1. MnAg3Au6 in P-1: r²SCAN closest Mn–Au contact distance 2.81 Å, Au–Au nearest-neighbor distance 2.84 Å, closest Ag–Au contact distance 2.86 Å, Ag–Ag nearest-neighbor distance 2.88 Å
2. Na3YF7 in Cm: r²SCAN closest Y–F contact distance 2.16 Å, closest Na–F contact distance 2.24 Å
3. V4GeC2As in P-6m2: r²SCAN closest V–C contact distance 2.04 Å, closest V–As contact distance 2.52 Å, closest V–Ge contact distance 2.61 Å
4. Y2NiSn2 in C2/m: r²SCAN closest Ni–Sn contact distance 2.54 Å, closest Y–Sn contact distance 3.08 Å